Simulation summary

formula; system; functional; remark; initial-state contribution to the Si 2p core-level shift relative to the same atom without the defect [eV]; ΔEB^final(Si 2p), screening term only, vs. the same atom without the defect [eV]
SiO2 on Si(001) under 1.5% biaxial tension; "Si atom (bonded to 3 Si at 2.41 to 2.52 Å; 1.8 Å from the defect's centre; 8.4 Å into the Si from the interface) at a Si vacancy (charge -1; spin moment 1 μB; 7.6 Å into the Si from the interface) in a stack"; PBEsol ΔSCF on HSE06 geometries; "atoms' shifts narrowly missed their lab check; one small model of the interface; the frozen core made Si's shifts 12% too large in test molecules"; 0.43; -0.34